Computed values

With TASK on r2SCAN+rVV10 geometries, we obtain for polar o-Hf₀.₅Zr₀.₅O₂(001) (space group Pca2_1) between TaN(001) electrodes in short circuit (thickness: 8 cation planes, alloy: ordered, electrodes: TaN (B1) strained to the film, model: abrupt single-domain, P reference: cubic fluorite) (remark: not checked against measurements; the electrode is strained by up to 6.9%) an internal electric field along the film normal (positive along the polarization) of -3.4 MV/cm.
Calculations on the short-circuited Pt/o-Hf₀.₅Zr₀.₅O₂/Pt heterostructure (polar Pca2_1 phase, all layers (111)-oriented) (6 cation planes thick, ordered alloy, fcc Pt strained to fit the film, abrupt single-domain model, polarization counted from cubic fluorite, with 1/2 O added for each outermost cation at its top interface, polarized away from the top interface) with LDA on r2SCAN+rVV10 geometries (remark: not checked against measurements; an electrode reconstructed) yield an internal electric field along the film normal (positive along the polarization) of -4.7 MV/cm.
With LDA on r2SCAN+rVV10 geometries, we obtain for a SrO-terminated SrMoO₃(001) top electrode / P4mm PbTiO₃(001) / SrO-terminated SrRuO₃(001) bottom electrode stack in short circuit (17 cation planes thick, ending in TiO2, cubic perovskite SrRuO3 and cubic perovskite SrMoO3 strained to fit the film, abrupt single-domain model, polarized away from the top interface, reached by spontaneous reversal from the opposite polarity) (remark: not checked against measurements; carriers spilled into the film in r2SCAN+rVV10, so barriers and fields reflect a pinned band edge, not the interface) an internal electric field along the film normal (positive along the polarization) of -2.6 MV/cm.
Calculations on a shorted FeCAP made of (001)-oriented Pca21 HfO₂ and W(110) electrodes (8 cation planes thick, bcc W strained to fit the film, abrupt single-domain model, polarization counted from cubic fluorite, with 1/2 O added and 1/2 H added for each outermost cation at its top interface, polarized away from the top interface) with r2SCAN+rVV10 (remark: not checked against measurements) yield an internal electric field along the film normal (positive along the polarization) of 1.8 MV/cm.
With TASK on r2SCAN+rVV10 geometries, we obtain for the short-circuited Ir/o-Hf₀.₅Zr₀.₅O₂/Ir heterostructure (polar Pca2_1 phase, all layers (111)-oriented) (6 cation planes thick, ordered alloy, fcc Ir strained to fit the film, abrupt single-domain model, polarization counted from cubic fluorite, with 1/2 H added for each outermost cation at its top interface, polarized toward the top interface) (remark: not checked against measurements) an internal electric field along the film normal (positive along the polarization) of -0.6 MV/cm.
Calculations on the Pt(111)/w-Al₀.₆₇Sc₀.₃₃N(0001)/Pt(111) capacitor in short circuit (8 cation planes thick, ordered alloy with zigzag chains of the rarer cation, fcc Pt strained to fit the film, abrupt single-domain model, with Hf in place of all the outermost cations at its top interface, polarized toward the top interface) with LDA on r2SCAN+rVV10 geometries (remark: not checked against measurements) yield an internal electric field along the film normal (positive along the polarization) of -3.1 MV/cm.
Calculations on a wurtzite-phase Al₀.₆₇Sc₀.₃₃N (0001) layer between two grounded Ti-terminated TiN (111) contacts (8 cation planes thick, ordered alloy with zigzag chains of the rarer cation, rock-salt TiN strained to fit the film, abrupt single-domain model, with 1 N removed and 1 O added for each outermost cation at its top interface, polarized toward the top interface) with LDA on r2SCAN+rVV10 geometries (remark: not checked against measurements; the electrode is strained by up to 5.6%; a band edge is near the Fermi level in r2SCAN+rVV10, so carriers may spill into the film) yield an internal electric field along the film normal (positive along the polarization) of -2.3 MV/cm.
Calculations on a shorted capacitor of polar (Pca21) Hf0.5Zr0.5O2 (001) between RuAl(110) electrodes (8 cation planes thick, ordered alloy, CsCl-type RuAl strained to fit the film, abrupt single-domain model, polarization counted from cubic fluorite, with 1 O removed for each outermost cation at its top interface, polarized toward the top interface) with PBEsol on r2SCAN+rVV10 geometries (remark: not checked against measurements; a band edge may be pinned at the Fermi level) yield an internal electric field along the film normal (positive along the polarization) of -5.3 MV/cm.
With LDA on r2SCAN+rVV10 geometries, we obtain for an MFM capacitor at 0 V (ferroelectric: Pca21 Hf₀.₅Zr₀.₅O₂ (001), both electrodes: Si-terminated CoSi₂ (001)) (8 cation planes thick, ordered alloy, fluorite-type CoSi2 strained to fit the film, abrupt single-domain model, polarization counted from cubic fluorite, with 1/2 O removed and 1/2 N added for each outermost cation at its top interface, polarized toward the top interface) (remark: not checked against measurements; the electrode is strained by up to 5.1%) an internal electric field along the film normal (positive along the polarization) of 2.5 MV/cm.
Calculations on a shorted FeCAP made of (001)-oriented Pca21 Hf₀.₅Zr₀.₅O₂ and W(110) electrodes (thickness 8 cation layers, ordered alloy, bcc-W strained to the film's in-plane lattice, single domain, abrupt interfaces, cubic fluorite as the polarization reference, top interface enriched by 1/2 O per outermost cation, polarization pointing down) with RPBE on r2SCAN+rVV10 geometries (remark: not checked against measurements) yield an internal electric field along the film normal (positive along the polarization) of 2.2 MV/cm.
Calculations on a shorted FeCAP made of (001)-oriented Pca21 Hf₀.₅Zr₀.₅O₂ and Au(111) electrodes (tFE = 8 cation layers, ordered alloy, Au (FCC) strained to match the FE, single domain, abrupt metal/FE interfaces, P = 0 for cubic fluorite) with RPBE on r2SCAN+rVV10 geometries (remark: not checked against measurements; an electrode reconstructed) yield an internal electric field along the film normal (positive along the polarization) of 0.6 MV/cm.
With PBEsol on r2SCAN+rVV10 geometries, we obtain for a shorted capacitor of tetragonal (P42/nmc) Hf0.5Zr0.5O2 (100) between O-ended IrO2(100) electrodes (8 cation planes thick, ordered alloy, clamped to the polar phase's lattice, pseudocubic indices, fourfold axis in the plane along the polar phase's long axis, rutile IrO2 strained to fit the film, abrupt single-domain model) (remark: not checked against measurements; an electrode reconstructed) a magnitude of E⊥ in the film of 0.0 MV/cm.
Calculations on a short-circuited TiN(111)/Hf₀.₅Zr₀.₅O₂(001)/TiN(111) capacitor with a polar Pca2_1 film and Ti-terminated electrodes (8 cation planes, ordered alloy model, TiN in the rock-salt structure strained to fit the film, abrupt interfaces with a single polar domain, P counted from cubic fluorite, top-interface first electrode plane with its metal swapped for Pt, polarized toward the top interface) with LDA on r2SCAN+rVV10 geometries (remark: not checked against measurements; an electrode reconstructed) yield an internal electric field along the film normal (positive along the polarization) of 8.9 MV/cm.
Calculations on the short-circuited Ni/o-HfO₂/Ni heterostructure (polar Pca2_1 phase, all layers (111)-oriented) (monodomain ferroelectric 6 cation layers thick, fcc Ni strained to be commensurate with it, sharp interfaces, zero of polarization at cubic fluorite) with LDA on r2SCAN+rVV10 geometries (remark: not checked against measurements) yield an internal electric field along the film normal (positive along the polarization) of 0.1 MV/cm.
With RPBE on r2SCAN+rVV10 geometries, we obtain for a shorted FeCAP made of (111)-oriented Pca21 HfO₂ and Ru(0001) electrodes (6 cation planes thick, hcp Ru strained to fit the film, abrupt single-domain model, polarization counted from cubic fluorite, with 1/2 H added for each outermost cation at its top interface, polarized away from the top interface) (remark: not checked against measurements) an internal electric field along the film normal (positive along the polarization) of 0.4 MV/cm.
Calculations on a short-circuited TiB₂(0001)/HfO₂(001)/TiB₂(0001) capacitor with a polar Pca2_1 film and B-terminated electrodes (8-cation-layer monodomain film, abrupt interfaces, AlB₂-type TiB₂ electrodes strained to match, cubic fluorite as the polarization reference) with TASK on r2SCAN+rVV10 geometries (remark: not checked against measurements) yield an internal electric field along the film normal (positive along the polarization) of 5.3 MV/cm.